DFT results

Crystal; Symmetry; System; Functional; Result; observed
BaPbZr2O6; Pmm2; -; r2SCAN meta-GGA; mean electron mass 0.69 electron masses; -
Si7C; P3m1; +1.6% uniaxial strain along [11-20], other dimensions held; DFT (PBE); "mean distance to the nearest neighbour 2.195 Å; shortest distance from C to its first shell of neighbours 1.920 Å; longest distance from C to its first shell of neighbours 1.920 Å"; -
rhombohedral WSTe; R3m, rhombohedral; +0.5% (0001) biaxial strain; PET-OMat-S+D3(BJ) (machine-learned potential); lowest optical phonon at the zone centre (negative if imaginary) 156.1 cm⁻¹; -
alpha-quartz SiO2; P3_121, trigonal; -1.5% (0001) biaxial strain; DFT (PBE); "lattice constant a 4.947 Å; lattice constant c 5.539 Å; density 2.550 g/cm³; mean distance to the nearest neighbour 1.635 Å; shortest distance from O to its first shell of neighbours 1.635 Å; longest distance from O to its first shell of neighbours 1.639 Å"; "unstrained SiO2 (α quartz, P3121): a = 4.9, c = 5.39 Å (298 K); unstrained SiO2 (α-quartz (low quartz), P3121): density = 2.65 g/cm³"